First-principles data

W (Im-3m), ordered alloy with P on 1 of 16 W sites, neutral W15P cell of symmetry Pm-3m, in tension along [100], other stresses relaxed
functional: r2SCAN meta-GGA
length of the most stretched W–W bond at 12.5% tensile strain: 3.556 Å
length of the most stretched W–W bond at 13.9% tensile strain: 3.616 Å
length of the most stretched W–W bond at 15% tensile strain: 3.658 Å
length of the most stretched W–W bond at 16.2% tensile strain: 3.719 Å
length of the most stretched W–W bond at 17.5% tensile strain: 3.773 Å